DFT results

- Ba3CoV2O9 (P-3m1): PBE+U formation energy -2.7 eV/atom
- SbSBr (Pnma): r²SCAN+rVV10 electron effective mass 0.41 m_e
- CdZnHg2Te4 (P-42m), +3% strain along the [001] axis, no transverse cell relaxation: Stillinger-Weber (force field) (remark: without LO-TO splitting) highest zone-center phonon 242 cm-1
- In4SbAs3 (P3m1), (0001) plane strained biaxially by -0.8%: SevenNet-l3i5 (machine-learned potential) volume 31 Å³/atom
- Mo2S3Se (Imm2), (001) plane strained biaxially by +1.5%: GFN1-xTB (tight binding) (remark: doubtful: it relaxed to a cell whose proportions differ from the given one's by over 8%) energy relative to the unstrained cell 2.725 meV/atom, mean in-plane stress, positive in tension 1.504 GPa
- fluorite-type CoSi2, -3% [111] uniaxial strain: DFT (PBEsol) (remark: doubtful) energy relative to the unstrained cell 10.04 meV/atom
- rocksalt InP: SevenNet-l3i5 (machine-learned potential) elastic Debye temperature 259.5 K [observed: InP (zincblende, F-43m): Debye temperature = 321 K (300 K)]
- YMn4Ga8 (I4/mmm): DFT (PBE) volume 16 Å³/atom